Simulation summary

* As$_7$P [R3m]: r2SCAN+D4 net magnetic moment μ 0.00 μ_B/atom